{"compound": "Ca5SbP2", "space_group": "Fmmm", "system": "C substituting for P, 1 in 8", "method": "HSEsol", "density of states within about 0.4 eV of the Fermi level [states/eV per atom]": 0.235}
{"compound": "TaWGe2Si2", "space_group": "P4/mmm", "method": "HSE06", "density of states within about 0.4 eV of the Fermi level [states/eV per atom]": 0.191}
{"compound": "Ti6CuZn", "space_group": "P4/mmm", "system": "neutral N interstitial defect, 32-atom supercell", "method": "PBEsol", "density of states within about 0.4 eV of the Fermi level [states/eV per atom]": 1.224}
{"compound": "Pd8Si2S", "space_group": "P-1", "system": "neutral Si vacancy, 33-atom supercell", "method": "BLYP", "density of states within about 0.4 eV of the Fermi level [states/eV per atom]": 0.457}
{"compound": "FePd7", "space_group": "Fm-3m", "system": "Ni substituting for Fe, 1 in 4", "method": "LDA", "density of states within about 0.4 eV of the Fermi level [states/eV per atom]": 1.347, "spin polarisation near the Fermi level [%]": -24.99, "net spin moment of the cell [μB]": 19.42, "largest spin moment on one atom [μB]": 3.301}
{"compound": "Co2NiCuAl4", "space_group": "Amm2", "system": "Ga substitutional on Al (site 1 of 2), 1 out of 16", "method": "LDA", "density of states within about 0.4 eV of the Fermi level [states/eV per atom]": 0.505}
{"compound": "CaC6", "space_group": "P63/mmc", "system": "neutral Ca self-interstitial, 42-atom supercell", "method": "PBEsol", "remark": "doubtful: the cell, or its vacuum, may be too small for this result", "density of states within about 0.4 eV of the Fermi level [states/eV per atom]": 0.185}
{"compound": "BaIrRhB2", "space_group": "I-4m2", "system": "P substitutional on B, 1 out of 10", "method": "vdW-DF3-opt2", "density of states within about 0.4 eV of the Fermi level [states/eV per atom]": 0.302}